Calculated properties

| Formula | Space group | Case | Theory | Remark | Result |
|---|---|---|---|---|---|
| Mg_Sn defect in a free-standing 1T-SnSe2 monolayer | - | - | DFT-HSE06 | a charge is only barely stable; such values missed their lab check | (0/-2) level relative to the valence band maximum 1.38 eV; (0/-2) level's depth below the conduction band minimum 0.14 eV; charge-state transition energy E(0/-2) on the absolute vacuum scale -5.20 eV |
| HfZrO4 | Pc | Sc substitutional on Hf adjacent to a Ta substitutional on Hf, polar orthorhombic phase, Hf and Zr in alternate (001) planes, charge -1, spin 1/2, about C1 symmetry, nucleus: Sc with 7 O at 2.07 to 2.39 Å, part of the defect, 3.52 Å from the atom with the most spin | DFT-HSE06 | - | net spin within the atom's Voronoi cell 0.001 electrons; integrated d spin density inside the atomic PAW sphere 0.001 electrons |
| SiC | P63mc | Ni in an interstitial site at the C core of the sessile vacancy-type Frank partial, 4H polytype, b = 1/4[0001], line direction ⟨11-20⟩, fault plane (0001), lowest-energy core found, one defect every 12.3 Å along the line | DFT-r2SCAN | not checked against measurements | ε(+1/0) − E_VBM,bulk at the core 1.15 eV; +1/0 charge-state transition energy in the bulk crystal, away from the dislocation, referenced to the bulk valence band edge 0.23 eV |
| amorphous In-Ga oxide (In:Ga = 2:1) | - | In atom (bonded to 5 O; to 6 O without the defect; 2.34 Å from the defect) at an O vacancy holding one H (charge -1; as H on metal; the missing O was bonded to 4 In; nearest metals In at 2.1 Å, In at 2.2 Å, In at 2.3 Å, In at 2.4 Å and Ga at 2.7 Å) | DFT-r2SCAN | such values missed their lab check, which had only other elements; a learned potential made the glass; it may ionize in a larger cell; metals trap two of the electrons, and in HSE06 such forms are almost never as stable as charge +1 | quadrupole coupling constant C_Q of ¹¹⁵In -222 MHz; EFG tensor asymmetry 0.74 |
| wurtzite-structure GaN containing 4.17 at.% beryllium and 4.17 at.% zirconium relative to total cations | - | unstressed, disorder represented by a single Ga44Be2Zr2N48 quasirandom cell | r2SCAN+rVV10 | not checked against measurements | clamped static relative permittivity perpendicular to the c axis 9.94; clamped static relative permittivity along the c axis 11.17 |
| N_Si + H near the HfO2/Si(001) interface | - | 1.8 Å below the upper HfO2/Si(001) interface (interface 1), in the Si | DFT-HSE06 | one site in one model; includes a wider rearrangement of the stack; its depth differs with its charge; not checked against measurements | binding energy Eb (> 0 if bound) with respect to the H interstitial 7.9 Å deep in Si, for EF at the Si VBM 2.60 eV; binding energy with respect to the hydrogen interstitial 7.9 Å deep in the silicon (positive when bound) for a Fermi level in the middle of the silicon band gap 2.60 eV; energy cost of moving the bound H to an interstitial site 7.9 Å into the Si when the Fermi level lies at the Si conduction band minimum (CBM) 1.96 eV |
| elementary step CH3CH2I* → C2H5* + I* over Mo(110) in the presence of 1.7 adsorbed PhEt molecules per nm² | - | 1.75 nm² cell, PhEt: ethylbenzene | RPBE//rev-vdW-DF2 | a structure isn't fully relaxed; the search may have missed a lower arrangement of the layer; the clean surface's cell may differ in width | transition-state energy relative to that on the clean surface, both referenced to the gas phase 0.50 eV |
| amorphous mixed oxide of indium, gallium and zinc in the atomic proportions 3:1:2 | - | In atom (bonded to 6 O; 3.62 Å from the defect) (the lower in coupling of 2 such) at interstitial H (charge -1; as H on metal; nearest metals Ga at 1.7 Å, In at 1.9 Å, In at 2.3 Å, Zn at 3.2 Å and Ga at 3.5 Å) | LAK on r2SCAN geometries | such values missed their lab check, which had only other elements; a learned potential made the glass; usually not the lowest form at this charge | quadrupole coupling constant C_Q of ¹¹⁵In -286 MHz |
| product complex of the gas-phase protolysis InCp + HBr → InBr + CpH | - | 2S+1 = 1 | ωB97X-D3(BJ) | - | entropy minus the summed entropies of the isolated reactants, all at 1 bar and 298 K -112.1 J/(mol K); Hirshfeld charge of the first reactant fragment 0.30 e |
| Fe_Ga near the a-Al2O3/a-InGa3Zn2O8 interface | - | site in the amorphous InGa3Zn2O8 film, 0.4 Å off interface 1, CN = 4 (O) | TASK | one site in one model; one charge is only metastable; the glass itself may hold the carrier | 0/-1 trap level above the valence band edge of amorphous InGa3Zn2O8 3.16 eV |
| monoclinic ZrO2 | P21/c | Cl substitutional on O adjacent to a Nb substitutional on Zr, charge +1, spin 1/2, on the O site with 3 Zr at a mean 2.09 Å, about C1 symmetry, nucleus: Nb with 6 O at 2.03 to 2.20 Å and 1 Cl at 2.37 Å, part of the defect and with the most spin | PBEsol on HSE06 geometries | - | net spin within the atom's Voronoi cell 0.629 electrons |
| amorphous ternary oxide containing indium and zinc in a mole ratio of 5 to 1 | - | Zn atom (bonded to 5 O; 2.78 Å from the defect) at interstitial H (charge +1; as a hydroxyl; nearest metals In at 2.4 Å, In at 2.6 Å, Zn at 2.8 Å, In at 2.8 Å and In at 2.8 Å) | HSE06 on r2SCAN geometries | such values missed their lab check; a learned potential made the glass; the sign means little, as η is near 1 | ⁶⁷Zn NMR quadrupolar coupling parameter C_Q 26.2 MHz |